{"formula": "Ga2AlSbAs2", "sg": "P3m1", "case": "-1% uniaxial strain along [11-20]", "xc": "PBE", "a-axis lattice constant [Å]": 4.184, "c-axis length [Å]": 10.26, "theoretical density [g/cm3]": 4.708, "avg. NN distance r_NN [Å]": 2.514, "min. Sb–1NN distance [Å]": 2.616, "maximum distance from Sb to its first-shell neighbors [Å]": 2.682}
{"formula": "HfZr2GeO8", "sg": "Pmm2", "xc": "PBE", "remark": "doubtful: it includes the strain energy of another functional's geometry", "enthalpy of formation [eV atom⁻¹]": -2.83}